Sc₄Ba₃O₉ [R-3, no. 148] by r²SCAN+D3(BJ)-ATM -> directionally averaged hole effective mass (harmonic mean) 1.384 m_e
CuLuO₂ [P6₃/mmc, no. 194] by optB88-vdW -> cell volume per atom 14.9 Å^3/atom
D019 AlZr₃ by PBEsol+SOC -> electronic density of states near the Fermi level (within about 0.2 eV) 0.873 states/eV per atom
Al₃Rh₂Pd [P-3m1, no. 164] by r²SCAN -> calculated energy gap 0.00 eV
PdTeSe [Pmn2₁, no. 31] by PBEsol+DMFT -> largest screened d-shell local moment in the paramagnetic phase 0.046 Bohr magnetons, max. instantaneous d moment 0.831 Bohr magnetons, mass enhancement m*/m 1.056
Zn₂HgCdTe₄ [R3m, no. 160] by HSE -> cell volume per atom 32.1 Å^3/atom
Pt₂WSSe₅ [P3m1, no. 156] by DFT-LDA -> electronic density of states near the Fermi level (within about 0.2 eV) 0.155 states/eV per atom
Pb₂FeKO₆ [R3, no. 146] by MACE-MPA-0 (machine-learned potential) (remark: not the ground state; doubtful: it relaxed to a cell whose proportions differ from the given one's by over 8%) -> G_Hill 35.16 GPa, E_VRH 92.37 GPa, elastic tensor component C11 146.8 GPa, elastic tensor component C12 75.12 GPa, elastic tensor component C13 47.93 GPa, elastic tensor component C33 119.4 GPa
PbScMg₂ [P4/mmm, no. 123], same cell size and shape as Mg₂ScSn by GGA-PBEsol -> lowest zone-centre optic mode frequency (negative when imaginary) 129.1 cm-1
Cd2Sn2SSe3 [Pmm2] by MACE-MPA-0 (machine-learned potential) -> formation enthalpy -0.46 eV atom⁻¹
Pd₂Co₃La [Cmmm, no. 65], -3% uniaxial deformation along [010], cell otherwise fixed by r²SCAN -> lowest zone-centre optic mode frequency (negative when imaginary) 78.06 cm-1
MgIn2O4 [R3m] by PET-OMat-S (machine-learned potential) -> cell volume per atom 13.1 Å^3/atom